DFT results

| compound | case | functional | remark | result |
|---|---|---|---|---|
| As substituting for Si at the Σ5 (210)[001] symmetric tilt grain boundary in diamond-cubic Si | charge 0, one solute atom per 0.99 nm² | DFT (PBEsol) | not checked against measurements; a carrier is delocalized, so it depends on the cell's size | energy change on moving the solute from a substitutional site in bulk Si to the most stable segregation site -0.09 eV |
| a free-standing (101) film of 4 cation layers cut from polar orthorhombic (Pca21) Hf0.5Zr0.5O2 | polar axis c, Hf and Zr in alternate planes, bare | r²SCAN+rVV10 | not checked against measurements | interlayer spacing between cation layers 1 and 2 (numbered from the positively polarized surface) 1.324 Å; interlayer spacing between cation layers 2 and 3 (numbered from the positively polarized surface) 2.130 Å; interlayer spacing between cation layers 3 and 4 (numbered from the positively polarized surface) 1.525 Å |